Crystal & Space group & Case & Theory & Result \\
\hline
trigonal W$_2$MoSe$_3$Te$_3$ & P3m1, no. 156 & at 1 GPa & optB88-vdW & density of states within about 0.2 eV of the Fermi energy 0.377 states/eV per atom \\
tetragonal Ni$_2$Pd$_2$Co & I4mm, no. 107 & - & PBEsol & density of states within about 0.2 eV of the Fermi energy 1.348 states/eV per atom; DOS spin polarization near E$_F$ -71.52 %; largest local magnetic moment (spin contribution) 1.883 Bohr magnetons \\
tetragonal Sc$_5$P$_4$S & I4/mmm, no. 139 & at 6 GPa & HISS & density of states within about 0.2 eV of the Fermi energy 0.139 states/eV per atom \\
tetragonal RhYP & I4$_1$md, no. 109 & - & LDA & density of states within about 0.2 eV of the Fermi energy 0.492 states/eV per atom \\